Calculated properties

When Be₂Al₃As₃I₄(010) surface [#20] is calculated with HSE06, with the vacuum from r2SCAN+rVV10, the IP_HSE06 is 5.60 eV and the E_vac − EC (HSE06) is 2.97 eV. When the (001) surface of Cs3Cd2Cl7 [I4/mmm] is calculated with HSE06, with the vacuum from r2SCAN+rVV10, the IP_HSE06 is 6.60 eV and the E_vac − E_CBM (HSE06, most stable face) is 2.73 eV. In experiments on SnO2 (P42/mnm), the ionisation energy is 8.6 eV and the electron affinity is 4.8 eV. When the (110) surface of rutile SnO2 [P42/mnm] is calculated with HSE06, with the vacuum from r2SCAN+rVV10, the IP_HSE06 is 9.20 eV and the E_vac − EC (HSE06) is 6.28 eV. We ran HSE06, with the vacuum from r2SCAN+rVV10 on ThTeF₂(10-1) surface [#11] and found that its IP_HSE06 is 4.87 eV and its E_vac − EC (HSE06) is 2.47 eV. We ran HSE06, with the vacuum from r2SCAN+rVV10 on Si₃As₂I₃(0001) surface [#149] and found that its IP_HSE06 is 5.82 eV and its E_vac − E_CBM (HSE06, most stable face) is 3.82 eV. We ran HSE06, with the vacuum from r2SCAN+rVV10 on CuScS₂(01-12) surface [#156] and found that its IP_HSE06 is 5.53 eV and its E_vac − E_CBM (HSE06, most stable face) is 3.67 eV. We ran HSE06, with the vacuum from r2SCAN+rVV10 on ordered AlTe₀.₅Se₀.₅(0001) surface [#164] and found that its IP_HSE06 is 5.48 eV and its E_vac − EC (HSE06) is 3.83 eV. We ran HSE06, with the vacuum from r2SCAN+rVV10 on defect chalcopyrite HgGa₂S₄(102) surface and found that its IP_HSE06 is 7.09 eV and its E_vac − EC (HSE06) is 4.39 eV.